tetragonal Cs2Au2Sn(112) surface in I4_1/amd, #141; r2SCAN (remark: perhaps lowered by a distortion); surface energy γ: 0.22 J m⁻²
orthorhombic TiBN2 in Amm2, #38; r2SCAN; density ρ: 3.68 g/cc; decomposition energy (negative if stable): 81 meV per atom; atomisation energy per atom: 6.69 eV/atom; DOS at EF: 0.19 per eV per atom
Au2IrWSe6 in C2/m; r2SCAN+rVV10; volume per atom: 23.3 Å³ per atom
Ti8RuCu2Te in P-1; HSE06+D3; formation enthalpy: -0.34 eV/atom
monoclinic Ba2Y2S5 in P2/m, #10; r2SCAN; volume per atom: 28.0 Å³ per atom
hexagonal Rh4SnTe3 in P6_3/mmc, #194; r2SCAN; shear modulus of elasticity: 44 GPa; modulus of elasticity: 119 GPa
trigonal BaMg5Bi4 in P-3m1, #164; r2SCAN+rVV10; incompressibility: 39 GPa
orthorhombic Ta3BN(130) surface in Cmcm, #63; r2SCAN; surface energy γ: 2.40 J m⁻²